reaction H2O* + F* → HF* + OH* on the Rh(111) surface | r2SCAN+rVV10//rev-vdW-DF2 (remark: not checked against measurements; the slab's lower magnetic state isn't used) | reaction energy (each species adsorbed separately) 0.29 eV
surface decomposition of SiBrCl* to SiCl* + Br* on the Si termination of Mo3Si(110) | rev-vdW-DF2 (remark: not checked against measurements) | reaction energy (each species adsorbed separately) -0.07 eV
bare TiN(100), reaction HCOOH → O2CH* + H* (by O-H scission, with the H going to the surface's N), 1.16 nm² cell | rev-vdW-DF2//r2SCAN+rVV10 (remark: not checked against measurements) | reaction energy (from the separated reactants to the adsorbed products) -1.58 eV
the reaction CH3CHCH2* → CH3CHCH* + H* on Al/Rh-terminated RhAl(110) | r2SCAN+rVV10//rev-vdW-DF2 (remark: not checked against measurements) | reaction energy (each species adsorbed separately) 0.10 eV
amorphous HfO2 film surface with an areal OH density of 6.7/nm², reaction Hf(NMe2)4 → HfC8H24N4(H)* (in which the surface's O-H bond parts, with what it took from the surface in brackets; Hf(NMe2)4 = tetrakis(dimethylamido)hafnium) at a full inhibitor layer of (diethylamino)trimethylsilane (bound by SiMe3(NEt2) + H* → SiC3H9* + C4H11N; 2.5 per nm²), less one molecule per cell,, 1.19 nm² of surface per supercell | HSE06-D3(BJ)//r2SCAN+rVV10 (remark: not checked against measurements; a product has no bond to the surface, and might desorb; one patch of a glass that a learned potential made) | reaction energy (from the separated reactants to the adsorbed products) -0.95 eV
elementary step CO2* → CO* + O* at the Al/Sc-terminated (111) surface of Al3Sc | optB88-vdW//rev-vdW-DF2 (remark: not checked against measurements) | reaction energy (each species adsorbed separately) -1.43 eV
MoBr* → Mo* + Br* on Si-terminated tetragonal MoSi2(112) | RPBE//rev-vdW-DF2 (remark: this method puts whole depositions too far uphill) | reaction energy (each species adsorbed separately) 0.68 eV
model native oxide of W: a-WO3, 4.1 OH nm⁻², reaction BuPO3H2 → O2P(OH)Bu* + H* (by O-H scission; BuPO3H2 = butylphosphonic acid), 1.46 nm² of surface per supercell | HSE06-D3(BJ)//r2SCAN+rVV10 (remark: not checked against measurements; one patch of a glass that a learned potential made; the product is barely a minimum) | reaction energy (from the separated reactants to the adsorbed products) -1.23 eV